Rh2TiGa (No. 225) / r2SCAN / average volume per atom: 14.1 Å3/atom